Q: What does Quantum ESPRESSO (PBE, charged gate) give for H|Ge1Si1|H at +1% strain with 15×10¹² electrons per cm²?
A: The Stark shift of the gap is 21 meV.